## trigonal Ca4O2(CO4) in P-3
r²SCAN results
computed energy band gap: 2.15 eV

## TaMnAl in Cmcm, (010) surface
r²SCAN results
workfunction: 4.38 eV

## hexagonal Pt2ZrIn in P6_3/mmc, temperature: 1600
PET-MAD, by classical dynamics at 300 K results
αL(300 K) from MD with a universal MLIP: 11.4 ×10⁻⁶ K⁻¹

## tetragonal Be3Hf2O7 in P-42_1m
DD-r²SCANH with spin-orbit coupling results
smallest vertical gap relative to the band gap Eg, both from DD-r2SCANH: 0.00 eV